IrTe2 (Pa-3); AM05; near-Fermi-level density of states (DOS, window half-width ≈ 0.4 eV) 0.672 states/eV per atom
Ir3RuO8 (#148), -2.4% (0001) biaxial strain; AM05 (remark: doubtful); near-Fermi-level density of states (DOS, window half-width ≈ 0.4 eV) 0.561 states/eV per atom
Ti3ZrNb2N6 (P3m1), at 4 GPa; PBE; near-Fermi-level density of states (DOS, window half-width ≈ 0.4 eV) 0.432 states/eV per atom
Ba2YTi3O8 (P4/mmm); rSCAN; near-Fermi-level density of states (DOS, window half-width ≈ 0.4 eV) 0.314 states/eV per atom
ReMoW2S8 (#187), [1-100], [0001] shear strain component = +4.5%; r²SCAN+rVV10; near-Fermi-level density of states (DOS, window half-width ≈ 0.4 eV) 0.242 states/eV per atom
NbVN2 (#156), at a pressure of 10 GPa; r²SCAN+rVV10; near-Fermi-level density of states (DOS, window half-width ≈ 0.4 eV) 0.545 states/eV per atom
ordered PtSe0.5Te1.5 (#1); r2SCAN; near-Fermi-level density of states (DOS, window half-width ≈ 0.4 eV) 0.306 states/eV per atom
Bi3In5 (#140), ε_[110] = +0.75%, uniaxial; PBE; near-Fermi-level density of states (DOS, window half-width ≈ 0.4 eV) 0.537 states/eV per atom; energy relative to the unstrained structure 0.086 meV/atom; uniaxial stress (+ tensile, − compressive) 0.239 GPa
RuTiSr2O6 (#127); PBE (remark: doubtful); near-Fermi-level density of states (DOS, window half-width ≈ 0.4 eV) 0.265 states/eV per atom; spin polarisation near the Fermi level -24.54 %
MgAl (R-3m); PBEsol; near-Fermi-level density of states (DOS, window half-width ≈ 0.4 eV) 0.416 states/eV per atom
Al2GaAs3 (#164); r2SCAN; near-Fermi-level density of states (DOS, window half-width ≈ 0.4 eV) 0.368 states/eV per atom
CrTiC2 (#166); r2SCAN (remark: doubtful); near-Fermi-level density of states (DOS, window half-width ≈ 0.4 eV) 0.538 states/eV per atom